First-principles data

compound & case & method & remark & molecular adsorption energy (negative if bound) [eV] \\
\hline
amorphous SiO2 with 4.1 OH per nm² & bis(ethylcyclopentadienyl)ruthenium adsorbed on a full inhibitor layer of dichlorodimethylsilane (bound by SiMe2Cl2 + H* → SiC2H6Cl* + HCl; 2.8 per nm²), less one molecule per cell,, 1.45 nm² cell & rev-vdW-DF2//r2SCAN+rVV10 & not checked against measurements; one patch of a glass that a learned potential made; the slab has a lower form & -0.75 \\